First-principles data

formula & symmetry & case & functional & remark & ionization potential (IP) [eV] \\
\hline
ordered GaTe$_{0.5}$S$_{0.5}$ & P6$_3$mc & atomically thin sheet, 2 layers & HISS+SOC & doubtful & 4.66 \\